DFT results

We ran r2SCAN+rVV10 on a shorted parallel-plate capacitor made of (0001)-oriented WZ AlN and (111)-oriented, titanium-terminated TiN electrodes (12 cation planes thick, rock-salt TiN strained to fit the film, abrupt single-domain model, at the interface that the polarization points toward) (remark: not checked against measurements; the film reconstructed here) and found that its interfacial Al–Ti contact density (Al in the film, Ti in the electrode) is 36.0 per nm², its shortest Al(film)–Ti(electrode) distance is 2.88 angstrom and its mean contact distance between the film's aluminum and the electrode's titanium atoms is 2.88 angstrom.